Simulation summary

With GW (G₀W₀@PBEsol), we obtain for ellisite (Tl3AsS3) (space group No. 160) (at 2 GPa) a calculated electronic band gap of 1.3 eV. With r²SCAN, we obtain for tetragonal strontium manganese oxide Sr2MnO4 (space group No. 139) (-1% uniaxial strain along [110]) a mean transverse strain ε_trans of 0.224 %.